Computed values

PBE predicts that YHf2Zr (P-6m2) (at 1.5 GPa) has a density of states N(E) averaged over approximately EF ± 0.2 eV of 0.896 states/eV per atom and a Fermi-surface average of vF of 2.714 10⁵ m/s. r2SCAN gives 1T-platinum(IV) selenide a density of states N(E) averaged over approximately EF ± 0.2 eV of 0.198 states/eV per atom. r2SCAN predicts that W₄TiN₅ (I4/m) (at 3 GPa) has a density of states N(E) averaged over approximately EF ± 0.2 eV of 0.470 states/eV per atom. TPSS gives WReS₂Se₂ (P3m1) a density of states N(E) averaged over approximately EF ± 0.2 eV of 0.485 states/eV per atom.